Computed values

When a two-dimensional (2D) nanosheet of CuO is calculated with DFT (PBEsol), the mean distance to the nearest neighbour is 1.932 Å, the height between the outermost atoms is 2.769 Å, the lattice constant a is 2.732 Å and the mean distance from the Cu site to its 3 nearest neighbours is 1.932 Å. When rhombohedral CrNiO3 (R3, rhombohedral) (at the lattice parameters of FeCrO3) is calculated with DFT (PBE), the mean distance to the nearest neighbour is 1.966 Å and the mean distance from the Ni site to its 6 nearest neighbours is 2.060 Å.